Computed values

| crystal | space group | system | theory | remark | relaxation volume in charge state 0 [Å³] | slope of the defect formation energy versus biaxial strain in the (001) plane (tensile positive) for charge state 0 [meV/%] | strain derivative of the defect formation energy for uniaxial stress along [100] (tensile strain positive), charge state 0, minimum over defect orientations [meV/%] | dE_f/dε for uniaxial stress ∥ [100] (ε > 0 in tension, q = 0, max. over orientations) [meV/%] |
|---|---|---|---|---|---|---|---|---|
| alpha-Al2O3 | R-3c, No. 167 | C_Al–F_O center, lowest-energy configuration for each charge state | HSE06 | not checked against measurements | 1.0 | 48 | 8 | 29 |